## Pt2Mo-type VNi2
PBEsol+SOC results
near-Fermi-level density of states (DOS, window half-width ≈ 0.2 eV): 0.859 states/eV per atom